Computed values

| crystal | symmetry | system | method | remark | result |
|---|---|---|---|---|---|
| CN₃NbTa₃ | Pm, #6 | - | v2-sregTM | - | density of states within about 0.2 eV of the Fermi level 0.413 states/eV per atom |
| AgO₂Sc | P6₃/mmc, #194 | biaxial ε∥ = +0.5%, (0001) plane | vdW-DF-cx | - | volume 13.8 Å³/atom |
| Ag₂K₂S₄Th | C2/m, #12 | - | SevenNet-l3i5 (machine-learned potential) | - | lowest optical phonon at the zone centre (negative if imaginary) 48.51 cm⁻¹ |
| BaSrPCl | R3m | - | GGA-PBEsol | doubtful | static dielectric constant 15.2 |
| O₈TiV₂Zr | P1, #1 | - | DFT-LDA | - | magnetic moment 0.17 μB/atom |
| Co₃CrTa₂ | R-3m, #166 | - | r²SCAN | - | elastic constant C33 490.6 GPa; elastic constant C44 115.3 GPa; Poisson's ratio (Hill average) 0.281; longitudinal speed of sound in a polycrystal 5.919 km/s; transverse speed of sound in a polycrystal 3.264 km/s; elastic Debye temperature 465.0 K |
| Al₃Ge₂LiY₃ | P-62m, #189 | - | GGA-PBEsol | - | density of states within about 0.2 eV of the Fermi level 0.398 states/eV per atom |
| Hf₂O₈SiSn | Cmmm, #65 | - | GGA-PBEsol | - | volume 11.2 Å³/atom |
| HfTiGa2Sb2 | Imma | - | OFR2 | - | formation energy -0.35 eV/atom |
| BCFe₂Y₂ | Imma, #74 | - | HSE | - | calculated band gap 0.00 eV |
| AlAuNb | Cmcm, #63 | - | GGA-PBEsol | - | volume 16.4 Å³/atom |
| Lu₂O₇Si₂ | Fd-3m, #227 | - | MACE-MPA-0 (machine-learned potential) | - | formation energy -3.31 eV/atom |
| InSe₂V | P-6m2, #187 | - | MACE-MPA-0 (machine-learned potential) | - | volume 22.7 Å³/atom |
| C₄Ge₃Sn | Amm2, #38 | - | HSE06+BSE | - | refractive index at 589 nm with excitons 2.912 |
| ZnSnF6 | R-3 | +3% biaxial strain in the (0001) plane, other dimensions held | r²SCAN | - | mean distance to the nearest neighbour 1.983 Å; shortest distance from Zn to its first shell of neighbours 2.025 Å; longest distance from Zn to its first shell of neighbours 2.025 Å |
| BeCuF₄ | P2₁/c, #14 | - | GGA-PBEsol | doubtful | hole mass (harmonic mean over directions) 4.125 m_e |
| AgH | P6₃/mmc, #194 | - | HISS | - | density of states within about 0.2 eV of the Fermi level 0.061 states/eV per atom |
| GeO₄Sn | I-4m2, #119 | biaxial ε∥ = -1.6%, (001) plane | optB86b-vdW | - | energy relative to the unstrained cell 5.097 meV/atom; mean in-plane stress, positive in tension -3.961 GPa |
| CdHgO₄Zn₂ | R3m, #160 | - | GGA-PBEsol | - | formation energy -0.99 eV/atom |
| O₄SnZr | I-4m2, #119 | biaxial ε∥ = +2.4%, (001) plane | B3PW91 | - | calculated smallest direct gap 5.320 eV |
| CuF₆LiSr | P312, #149 | +2.25% [1-100] uniaxial strain | r²SCAN | - | lowest optical phonon at the zone centre (negative if imaginary) 82.65 cm⁻¹ |
| Cu₂MnS₄Zr | Fmm2, #42 | - | BEEF-vdW | doubtful | hole mass (harmonic mean over directions) 1.219 m_e |
| CN₄Nb₄Ti | P-6m2, #187 | - | GGA-PBEsol | without LO-TO splitting | highest zone-center phonon 686 cm-1 |
| Al₄GeSb₂Te | I-42m, #121 | - | HSE | - | volume 28.1 Å³/atom |